DFT results

Ni substituting for one Rh atom 4.5 Å beneath the stepped Rh(211) surface
functional: rev-vdW-DF2
Ni height above the topmost atoms of the clean surface: -4.56 angstrom
off-site relaxation distance of nickel: 0.01 angstrom
closest nickel–rhodium contact distance: 2.65 angstrom
partial charge on Ni from Bader analysis: 0.17 e
maximum atomic displacement d_max in the host: 0.04 angstrom

one Ni atom filling a single Al vacancy 2.2 Å beneath the Al/Rh-terminated (110) facet of RhAl
functional: rev-vdW-DF2
Ni height above the topmost atoms of the clean surface: -2.21 angstrom
off-site relaxation distance of nickel: 0.03 angstrom
closest nickel–rhodium contact distance: 2.52 angstrom
closest nickel–aluminum contact distance: 2.94 angstrom
partial charge on Ni from Bader analysis: 0.08 e
maximum atomic displacement d_max in the host: 0.09 angstrom

single Ni-for-Si substitution in the terminating Si plane of TaSi2(10-12), optimized geometry has Ni off its nominal site
functional: rev-vdW-DF2
Ni height above the topmost atoms of the clean surface: -1.12 angstrom
off-site relaxation distance of nickel: 1.16 angstrom
closest nickel–silicon contact distance: 2.15 angstrom
closest nickel–tantalum contact distance: 2.52 angstrom
partial charge on Ni from Bader analysis: -1.07 e
maximum atomic displacement d_max in the host: 0.39 angstrom

single Ni dopant replacing a host atom 4.6 Å under the Ru(10-10) surface
functional: rev-vdW-DF2
Ni height above the topmost atoms of the clean surface: -4.61 angstrom
off-site relaxation distance of nickel: 0.02 angstrom
closest nickel–ruthenium contact distance: 2.63 angstrom
partial charge on Ni from Bader analysis: 0.00 e
maximum atomic displacement d_max in the host: 0.05 angstrom